DFT results

| Compound | Space group | Theory | Debye characteristic temperature from elastic data [K] |
|---|---|---|---|
| SnGe3C2 | P3m1 | HSE06 hybrid DFT | 449.0 |
| Hg3Zn3S4Te2 | Cm | PET-OMat-S (machine-learned potential) | 195.7 |